Compound & Symmetry & Functional & net spin moment [Bohr magnetons per atom] \\
\hline
cubic ordered Mg$_{0.75}$Cd$_{0.25}$S & P-43m & DFT (r2SCAN) & 0.00 \\